- the gas-phase dissociative ionization e⁻ + SbCl2I → SbCl2 + I⁺ + 2 e⁻: CCSD(T)//ωB97X-D3(BJ) (remark: not checked against measurements) reaction threshold energy from thermochemistry at 0 K 12.35 eV
- pair of neutral F atoms in vacuum, lowest electronic state found, head-on collision, by centre-of-mass energy: scalar-relativistic Hartree-Fock (remark: not checked against measurements) minimum internuclear distance at a collision energy of 3 eV 1.135 Å, minimum internuclear distance at a collision energy of 10 eV 0.964 Å, minimum internuclear distance at a collision energy of 30 eV 0.802 Å, minimum internuclear distance at a collision energy of 100 eV 0.616 Å, minimum internuclear distance at a collision energy of 300 eV 0.448 Å, minimum internuclear distance at a collision energy of 1000 eV 0.2805 Å
- SiOCH, modeled as methylated amorphous SiO₂ with 2.8 Si-CH₃ and 1.4 OH per nm², reaction Ru(chd)(CO)3 → Ru(chd)(CO)2* + CO (Ru(chd)(CO)3 = tricarbonyl(1,3-cyclohexadiene)ruthenium) at a full inhibitor layer of acetic acid (bound by AcOH + OH* → C2H3O2* + H2O; 0.7 per nm²), 1.45 nm² cell: r2SCAN+rVV10 (remark: an unconfirmed saddle; one patch of a glass that a learned potential made; the slab may have a lower form) QTAIM charge of the reacting O atom at the transition state -1.68 e, QTAIM charge of the reacting Ru atom at the transition state 0.82 e, QTAIM charge of the reacting C atom at the transition state 1.12 e
- clean (101̄0)-oriented AlN surface, C atom (bonded to H and 2 C; C-C 1.38 to 1.39 Å; one of 2 alike) of intact adsorbed pyridine, coverage 1.08 per nm²: PBEsol ΔSCF on r2SCAN+rVV10 geometries (remark: not checked against measurements; less sure, as electrons probably drifted into a level that the hole pulls down) core-level C 1s binding-energy shift (relative to C bonded to H and 2 C in gaseous pyridine, 1.39 and 1.39 Å from its heavy neighbours) 0.12 eV
- CH2 adsorbed on Mo(110) precovered with 5.3 CH3 per nm², 1.12 nm² cell: rev-vdW-DF2 (remark: the layer rearranges into a higher form than its reference, and a lower one may exist) shortest C-Mo distance (adsorbate C, surface Mo) 2.17 Å, shortest H-Mo distance (adsorbate H, surface Mo) 2.00 Å, d_max(C-H) within the adsorbate 1.19 Å
- reaction Ru(acac)2(CO)2* → Ru(acac)2(CO)* + CO* on Al-terminated RuAl(100) precovered with 1.9 acac per nm², 1.61 nm² cell, acac: acetylacetonate: harmonic transition-state theory on RPBE//rev-vdW-DF2 (remark: the barrier may be too high, as the path starts above the reactants' lowest state; the saddle has no imaginary mode on a rigid slab; may be too fast, as any rise to the separated fragments isn't counted; the reactant is unbound in this method, so this means little) log10 k_f(200 °C) in s⁻¹ 0.1, log10 k_f(300 °C) in s⁻¹ 2.3, log10 k_f(400 °C) in s⁻¹ 3.9
- ZnO, point defect C_O, neutral, 2 unpaired electrons, 1e20 defects/cm³: r2SCAN + T-matrix and Boltzmann transport (remark: this method missed its lab check; leaves out scattering by the defect's spin or reorientation; the change in the bonds probably reaches beyond the atoms calculated) average defect scattering rate of 1.5 THz phonons from the force-constant difference alone 7.9 ns⁻¹, average defect scattering rate of 2 THz phonons from the force-constant difference alone 22 ns⁻¹, average defect scattering rate of 3 THz phonons from the force-constant difference alone 25 ns⁻¹, average defect scattering rate of 4 THz phonons from the force-constant difference alone 18 ns⁻¹
- Si(100)-(2×1), with one H on each dimer atom, band of the C-H stretch of CH2 bonded to C and N (the higher in wavenumber of 2 such; one mode per cell) at the reacting site after the step Si-H* + Hf(NEtMe)4 → Si-NEtMe* + HfH(NEtMe)3, 1.2 nm² cell: rev-vdW-DF2 (remark: not checked against measurements; the product may have lower forms) infrared intensity I_⊥ (per cell, field perpendicular to the surface plane) 5.7 km/mol
- gas-phase negative ion formation via e⁻ + HfCl₃(NC₄H₈) → HfCl₂(NC₄H₈) + Cl⁻, ligand: pyrrolidino: ωB97M-V//ωB97X-D3(BJ) (remark: not checked against measurements) reaction threshold energy from thermochemistry at 0 K 1.75 eV
- SF₆* on rutile TiO₂(110) chlorinated with 2.6 on-top and 2.6 bridging Cl per nm², coverage 0.87 per nm², intact: r2SCAN+rVV10 surface distortion energy 0.02 eV, adsorbate distortion energy 0.03 eV, interaction term of the adsorption energy, with adsorbate and surface in their deformed geometries -0.55 eV, adsorption energy contribution from nonlocal vdW correlation -0.36 eV
- the reaction CCN* → C2* + N* on Al-terminated Al3Ti(110): rev-vdW-DF2 (remark: this method missed its lab check) E_TS − E_IS, with the adsorbed reactant as initial state 1.47 eV
- cation–anion codoped Pca2₁ HfO₂ (Nb on 3.12% of cation sites, N on 1.56% of anion sites), stress-free, one quasi-random Hf31NbO63N cell, lowest unconstrained path found for polarization reversal in 32 formula units: GGA-PBEsol (remark: not checked against measurements) ferroelectric switching energy barrier 58.6 meV per formula unit